## gaseous Ga(vinyl)2, name: divinylgallium
ωB97M-V//ωB97X-D3(BJ) results
Ga 4p component of the MO emptied upon vertical ionization: 42 %
Ga 4s component of the MO emptied upon vertical ionization: 24 %
C 2p component of the MO emptied upon vertical ionization: 15 %
H 1s component of the MO emptied upon vertical ionization: 7 %
C 2s component of the MO emptied upon vertical ionization: 5 %
proportion of the orbital losing an electron on vertical ionization that is not described by the free atoms' occupied shells: 7 %

## gaseous GaMe(nPr), name: methyl(propyl)gallium
ωB97M-V//ωB97X-D3(BJ) results
Ga 4p component of the MO emptied upon vertical ionization: 43 %
Ga 4s component of the MO emptied upon vertical ionization: 22 %
C 2p component of the MO emptied upon vertical ionization: 20 %
H 1s component of the MO emptied upon vertical ionization: 5 %
proportion of the orbital losing an electron on vertical ionization that is not described by the free atoms' occupied shells: 7 %
√⟨r²⟩ of the orbital emptied upon vertical ionization: 1.9 Å